Calculated properties

[PET-OMAD-S (machine-learned potential)] Hf4Ti4BiAsSb2 in Amm2, orthorhombic (remark: doubtful: the cell and its end members may not have kept one structure): mixing energy relative to Hf2Ti2BiSb and Hf2Ti2AsSb in the I4mm structure = 26.73 meV per atom